Formula; Functional; Remark; d_TS(Hf-Cl), breaking bond [Å]; Magnitude of the imaginary frequency at the transition state in the rigid-slab approximation [cm^-1]; net Bader charge of the adsorbate at the transition state [e]; ZPE correction to E_a,fwd [eV]
the reaction Hf(HCl)(NH2)Cl2* → Hf(NH2)Cl2* + HCl* on Hf/N-terminated HfN(100); rev-vdW-DF2; "freeing the products takes more than this barrier; a reactant or product has no intact minimum; further bonds break past the saddle"; 3.62; 59; -0.49; -0.01